Calculated properties

r2SCAN+rVV10 gives the reaction SiH2Cl2(g) → SiHCl2* + H* (dissociative adsorption) at the two atoms of the upper terrace's last dimer (bare Si and bare Si) on clean Si(001)-(2×1) surface with rebonded SB step edges (4.73 nm² surface cell) (remark: this method missed its lab check on barriers; the steps were kept buckled, though a level form with spins is lower in some methods) an activation barrier (from the adsorbed state) of 0.36 eV, a transition-state energy (relative to the separated reactants) of -0.14 eV, a reverse barrier of 2.08 eV and an overall barrier (largest rise from any state to a later one) of 0.36 eV.
r2SCAN+rVV10 predicts that the reaction MoO2Br* + H2 → MoHO2* + HBr on amorphous Si3N4 substrate (NH2 density 4.3/nm², NH density 4.3/nm²) after HBr-eliminating chemisorption of the MoO2Br2 precursor on N-H* to give N-MoO2Br* (1.16 nm² supercell) (remark: not checked against measurements; its edge-sharing tetrahedra may be unusually reactive; one patch of a glass that a learned potential made; the precursor's own reaction is doubtful; the slab has a lower form) has an activation barrier (from the adsorbed state) of 1.08 eV, a transition-state energy (relative to the separated reactants) of 0.98 eV and a reaction energy (from the separated reactants to the separated products) of 1.45 eV.
optB88-vdW//r2SCAN+rVV10 gives the reaction PH3 → PH2* + H* (with the H going to the surface's O, opening one of the surface's Si-O bonds) on methylated amorphous SiO2 (a model of SiOCH), with 2.8 Si-CH3 and 1.4 OH per nm² (1.45 nm² cell) (remark: r2SCAN+rVV10 missed its lab check on barriers; a lower path may exist; one patch of a glass that a learned potential made; the slab may have a lower form) an activation barrier (from the adsorbed state) of 2.90 eV and a transition-state energy (relative to the separated reactants) of 2.39 eV.
RPBE//r2SCAN+rVV10 predicts that the reaction SiH2(g) + Cl* → SiH2Cl* (insertion in a surface bond) at a surface Ge atom next to Si on Cl-covered Si(001)-2×1 (2.36 nm² cell) (remark: not checked against measurements; a higher saddle may lie on the way; a lower path may exist) has an activation barrier (from the adsorbed state) of 0.99 eV and a reverse barrier of 2.48 eV.